Calculations on the reaction SiH2CH3* → SiH2* + CH3* (decomposition of an adsorbed fragment; the group's CH3 moves to a surface Si atom that is two bonds from its site, and its Si atom bonds to a surface Si atom that is bonded to its site) at two neighbouring rebonded atoms at a step's foot (Si-SiH2CH3 and Si-H) on otherwise clean Si(001)-2×1 with rebonded SB steps (4.73 nm² cell) with r²SCAN+rVV10 (remark: a bare dimer is flat rather than buckled in some state; the steps were kept buckled, though a level form with spins is lower in some methods) yield a length of the new C-Si bond in the product of 1.88 Å and a length of the new Si-Si bond in the product of 2.35 Å.